First-principles data

Within PBEsol+DMFT, SrCuMg2F8 in Cmmm is found to have a largest lasting moment of a d shell in the paramagnet of 0.970 μB and a largest instantaneous moment of a d shell of 0.986 μB. Within PBEsol+DMFT, Fe9Co2Ni in P4/mmm is found to have a largest lasting moment of a d shell in the paramagnet of 2.038 μB and a largest instantaneous moment of a d shell of 2.465 μB. Cs2KRhF6 in Fm-3m was studied in PBEsol+DMFT, where its largest lasting moment of a d shell in the paramagnet equals 0.021 μB and its largest instantaneous moment of a d shell equals 0.791 μB. Within PBEsol+DMFT, HfMo2Sn in P21/m is found to have a largest lasting moment of a d shell in the paramagnet of 0.099 μB, a largest instantaneous moment of a d shell of 1.750 μB and a mass enhancement of the quasiparticles of 1.076.